Simulation summary

| Compound | Symmetry | Method | Lead of the best altermagnetic order over the best other [meV per magnetic atom] |
|---|---|---|---|
| copper(II) aluminate | No. 132 | r²SCAN+U+rVV10 | -0.4 |
| Mn2O5P | No. 15 | r²SCAN+U | 0.0 |